Calculated properties

harmonic transition-state theory on r2SCAN+rVV10//rev-vdW-DF2 predicts that the reaction Al(N(CH3)2)2(acac)* → Al(N(CH3)2)(acac)* + N(CH3)2* on Al-terminated θ-CuAl2(001) (acac: acetylacetonate) (remark: the same calculation in rev-vdW-DF2 missed its lab check on barriers) has a log10 of the rate constant of the forward reaction in s⁻¹ at 200 °C of -1.6, a log10 of the rate constant of the forward reaction in s⁻¹ at 300 °C of 1.1, a log10 of the rate constant of the forward reaction in s⁻¹ at 400 °C of 2.9, a log10 kb (s⁻¹ per site, unit coverages) at 300 °C of 0.6 and a log10 γ at 300 °C, γ = reaction probability per gas-surface collision of 0.0. optB88-vdW//rev-vdW-DF2 predicts that ZrCl4 adsorbed on Si-terminated ZrSi2(021) (axes c < a < b) (remark: the same calculation in rev-vdW-DF2 missed its lab check) has an adsorption energy E_ads (negative = bound) of -1.61 eV and a formation energy E_f with respect to solid zirconium and gaseous HCl and H2 of -7.40 eV. r2SCAN predicts that a Te substitutional on O (TeO) in beta-Ga2O3 (on the O site with 3 Ga neighbours at a mean 1.91 Å, net spin 1 μB at charge +5 and 0 μB at charge +4) (remark: it has rearranged away from the named sites; one charge is never the lowest (negative U); the same atoms are lower as another defect; an unsure charge correction; such energies were too low in their lab check) has an Eem^vert (e⁻ capture, initial q = +5) of 1.52 eV. ωB97M-V/SMD//B3LYP-D4 predicts that the second transition state in the aqueous oxidation of the Ge-Si bond of Ge(OSiH3)(SiH3)2-SiH3 (a cluster model of SiGe under its native oxide) by HO2⁻ (3 further explicit waters, etchant at 1 mol/L, multistep oxidation; at this point: Si-O forms and Ge-O breaks) has a Ge–Si(leaving group) Wiberg bond index of 0.93, an IAO atomic charge at the Ge centre of 0.29 e and a leaving Si atom charge (IAO) of 0.52 e. HSE06 gives a vacant Ga site complexed with a vacant P site (VGa–VP) in GaP (in its lowest form at each charge) (remark: it may have changed its form; not checked against measurements) a charge transition level ε(+1/0) relative to the VBM at -2% biaxial strain in the (001) plane, most favorable defect orientation of 0.354 eV. r2SCAN-D4//ωB97X-D3(BJ) gives dissociative ionization of gas-phase MoClBr3 by electron impact to give MoBr3⁺ + Cl + 2e⁻ (remark: not checked against measurements) a 0 K thermochemical limit for the reaction of 12.13 eV. r2SCAN gives an O atom (bonded to 1 In and 2 Ga; 2.55 Å from the defect) at an O vacancy holding one H (charge -1; as H on metal; the missing O was bonded to 2 In and 1 Zn; nearest metals Zn at 1.4 Å, Ga at 1.5 Å, In at 2.4 Å, Zn at 2.9 Å and Zn at 3.5 Å) in a-InGaZnO4 cooled at a rate of 3 × 10¹² K/s (remark: such values missed their lab check; a learned potential made the glass; metals trap two of the electrons, and in HSE06 such forms are almost never as stable as charge +1) a ¹⁷O C_Q of 5.25 MHz and an EFG asymmetry parameter η of 0.55. transition-state theory on r2SCAN+rVV10 predicts that tetrakis(dimethylamido)molybdenum adsorbed on AlN(0001), with NH2 on three in four of the top Al atoms and NH3 on the rest (1.00 nm² cell) (remark: not checked against measurements; the polar slab has an unscreened field) has a kB T² d ln k_des/dT for molecular desorption at 250 °C of 0.56 eV, a log10 of the attempt frequency for molecular desorption in s⁻¹ at 250 °C of 17.4, a log10 k_des (k_des in s⁻¹) for desorption of the intact molecule at 150 °C of 10.7, a log10 k_des (k_des in s⁻¹) for desorption of the intact molecule at 250 °C of 12.0 and a log10 k_des (k_des in s⁻¹) for desorption of the intact molecule at 350 °C of 12.8. ωB97M-V//ωB97X-D3(BJ) gives the gas-phase dissociative electron attachment e⁻ + Ta(OMe) → Ta + OCH3⁻ (remark: not checked against measurements; includes a large, rough spin-orbit shift; an atom's spin-orbit lowering may be too small) a 0 K thermochemical limit for the reaction of 2.76 eV. HSE06 on r2SCAN geometries gives an O atom (bonded to 3 In and 1 Zn; 3.71 Å from the defect) at an O vacancy holding two H (charge +2; as one H on metal and a hydroxyl; the missing O was bonded to 4 In; nearest metals In at 2.0 Å, In at 2.2 Å, In at 2.3 Å, In at 2.5 Å and Ga at 3.5 Å) in amorphous phase of In-Ga-Zn-O with 3:1:2 cation stoichiometry (remark: such values missed their lab check; a learned potential made the glass; includes a lasting rearrangement of the glass) a ¹⁷O C_Q of -1.85 MHz. r2SCAN-D4/SMD//B3LYP-D4 predicts that the aqueous cleavage of the Si-N bond of SiH(OH)2-NHSiH3 (a cluster model of silicon nitride) by OH⁻ (3 further explicit waters, etchant at 1 mol/L, an alternative to the lowest path found, associative path) (remark: this method missed its lab check; ωB97M-V's Si-N barriers are far below those from measured etch rates) has a Δ‡G at 25 °C (greatest increase from the reactants or any preceding local minimum) of 47.6 kJ mol⁻¹. PBEsol ΔSCF on HSE06 geometries gives a C atom (bonded to 3 Si at 1.78 to 1.79 Å; 0.0 Å from the defect's centre; 0.8 Å into the 4H-SiC from the interface at the C face (000-1) of 4H-SiC) at a C dangling bond (backed by three Si) (charge -1; 0.8 Å into the 4H-SiC from the interface at the C face (000-1) of 4H-SiC) in a stack of 4H-SiC/SiO2 heterostructure formed on the polar faces (remark: atoms' shifts narrowly missed their lab check; one small model of the interface) a shift in the carbon 1s core-electron binding energy from its mean inside the pristine 4H-SiC of -2.04 eV, an initial-state part of ΔEB(C 1s) w.r.t. the mean EB of interior sites in 4H-SiC with the defect absent of -2.01 eV and a screening term in ΔEB(C 1s), with the mean line inside the defect-free 4H-SiC taken as zero of -0.03 eV. HSE06 gives interstitial Al in ZrO2 (Pca21) (remark: a lower state may be missing; a charge may not be stable; the host's gap may be too narrow; this method missed its lab check) a trap level Et − Ev (+1/0) of 4.72 eV, a trap depth Ec − Et (+1/0) of 0.81 eV, a trap level Et − Ev (0/-1) of 4.78 eV and a trap depth Ec − Et (0/-1) of 0.75 eV. ωB97M-V//ωB97X-D3(BJ) gives gaseous GeCl(OMe) (name: chloro(methoxo)germanium) an energy change on structural relaxation of the cation after vertical ionization of -0.64 eV and an E(anion, optimized) − E(anion, neutral geometry) of -0.34 eV. r2SCAN gives C on Si's site next to interstitial N in diamond cubic Si (Fd-3m) (charge -1, Cs symmetry, local vibrational mode: the 4th highest of 5) a harmonic frequency of 619 1/cm, a vibrational frequency in the harmonic approximation with the defect's C labelled as ¹³C rather than ¹²C of 600 1/cm and an ω_harm (²⁸Si → ³⁰Si at one Si 1.63 Å from defect N) of 616 1/cm. PBEsol predicts that perovskite SrTiO3 with 1 Ga substituting for Ti and 1 H interstitial per 8 formula units (lowest arrangement found, stress-free, space group P1, pseudocubic axes a ≤ b ≤ c, single domain at 0 K and fixed strain) (remark: the same calculation in r2SCAN+rVV10 missed its lab check; a very soft mode makes the permittivity uncertain along one axis; functionals disagree over twofold along one direction; functionals disagree on whether it's polar; the cell is polar, so this may be a frozen ferroelectric's response; omits the quantum motion that keeps real SrTiO3 non-polar) has an average total (electronic + ionic) dielectric constant of 187, a zero-frequency relative permittivity along a of 125, a static εr along b of 96.2 and a static k value in the c direction of 339.